Calculated properties

Compound & Symmetry & Theory & Debye temperature Θ$_D$ from the average sound velocity [K] \\
\hline
Sr$_3$NiAg & C2/m, monoclinic & DFT-PBEsol & 161.2 \\
Y$_2$RhNiAl & Imm2, orthorhombic & DFT-PBEsol & 294.4 \\